First-principles data

| crystal | space group | case | functional | remark | result |
|---|---|---|---|---|---|
| Fe2Co2Ni | R3m | - | OFR2 | doubtful: it includes the strain energy of another functional's geometry | formation enthalpy 0.06 eV atom⁻¹ |
| LaAu3As2 | P-1 | - | PBEsol | - | unit-cell edge length a 4.412 angstrom; b 7.789 angstrom; unit-cell parameter c 8.332 angstrom |
| Pt2Ni3Cu5 | P-6m2 | Au(Pt), 16.7% Au substitution | r²SCAN | doubtful | spin polarization ratio near the Fermi energy -42.80 % |
| MoCu5 | R-3c | V(Cu)^0 (next to 10 Cu and 2 Mo), supercell size: 36 atoms | r2SCAN+SOC | - | density of electronic states g(E) within roughly 0.4 eV on either side of the Fermi level 0.745 states/eV per atom |
| Pd5Cu5B2 | F-43m | V(Cu)^0 (14-fold site), 24-atom cell, μi = μi(pure element) | HSE06 | doubtful: it includes the strain energy of another functional's geometry | E_form 1.23 eV |
| cubic barium zirconium oxide | - | Li(Zr), 1 out of 8 | r²SCAN | doubtful: the moment doesn't fit the electron count, so bands are partly filled on this k-mesh | total magnetic moment per cell 2.85 Bohr magnetons; maximum site-projected spin moment 0.373 Bohr magnetons |
| SrGa2Al | Pnma | (0 0 1) slab, film thickness 11.4 Å | PBEsol | - | electron work function 3.58 eV |
| Sc4SiSe3 | I4/mmm | (1 0 0) slab, film thickness 5.4 Å | HSE06 | doubtful | electron work function 3.36 eV |
| YSc4Hf | Amm2 | - | r²SCAN | doubtful: it includes the strain energy of another functional's geometry | formation enthalpy 0.05 eV atom⁻¹ |
| VSn3S6Se2 | Cm | v(Sn)^0 (next to 4 S and 2 Se), supercell size: 24 atoms | PBEsol+DMFT | - | maximum dynamically screened moment of a d shell in the paramagnetic state 0.084 Bohr magnetons; largest instantaneous d-electron local moment 1.739 Bohr magnetons |
| La3ScZn4 | P4/mmm | (1 1 0) slab, film thickness 7.4 Å | PBEsol | - | electron work function 3.28 eV |
| V3Mo2 | R-3m | (11-20) surface, 4.2 Å film | HISS | - | density of electronic states g(E) within roughly 0.2 eV on either side of the Fermi level 1.085 states/eV per atom |
| Co3GaAl2 | P4/mmm | - | r2SCAN+rVV10 | - | density of electronic states g(E) within roughly 0.4 eV on either side of the Fermi level 0.500 states/eV per atom |
| Mn3Co4Pt | P-4m2 | Pd(Co) (site 3 of 3), 1 out of 16 | r²SCAN | doubtful: two programs disagree under PBEsol | density of electronic states g(E) within roughly 0.4 eV on either side of the Fermi level 0.595 states/eV per atom; spin polarization ratio near the Fermi energy -66.42 %; total magnetic moment per cell 40.06 Bohr magnetons |
| HfZr2Rh3 | Immm | (0 0 1) slab, film thickness 14.9 Å | r²SCAN | - | density of electronic states g(E) within roughly 0.2 eV on either side of the Fermi level 0.475 states/eV per atom |
| TaNbGe4 | C2/m | - | r²SCAN | - | density of electronic states g(E) within roughly 0.2 eV on either side of the Fermi level 0.272 states/eV per atom |